Calculated properties

We ran DFT (PBEsol) on a neutral Rh-on-Mo antisite defect (RhMo) in ordered W0.5Mo0.5Rh [Pmm2] (32-atom supercell, referenced to the pure elements) and found that its ΔEf is -0.3 eV.

We ran DFT (PBEsol) on Co replacing Cr (CoCr) in Cr2MgTe4 [I4_1/amd] (1 of 8 replaced) and found that its substitution energy E_sub is 0.4 eV.

When the (001) facet of tetragonal NbYO4 (5.4 Å thin film) is calculated with HSE12 (remark: doubtful: it includes the strain energy of another functional's geometry), the γ_surf is 0.9 J/m^2.

When ScSbSe2Te [Cm] is calculated with r2SCAN+D3(BJ), the electron band mass is 0.51 m₀.

When a neutral Nb-site vacancy (VNb) in CrNbN [P4/nmm] (24-atom supercell, referenced to the pure elements) is calculated with DFT (r2SCAN), the ΔEf is 3.2 eV.

We ran SevenNet-0 (machine-learned potential) on BaLaGeSn [Amm2] (remark: doubtful: it relaxed to a cell whose proportions differ from the given one's by over 8%) and found that its cell volume per atom is 34 Å3/atom.

We ran optB86b-vdW on Zn6Ba5 [P-6m2] (remark: doubtful: it includes the strain energy of another functional's geometry) and found that its formation energy is -0.2 eV/atom.

We ran HISS on TaGaBa4O8 [Cmmm] and found that its theoretical width of the largest electronic gap close to EF is 5.469 eV and its theoretical HOMO-LUMO gap is 5.469 eV.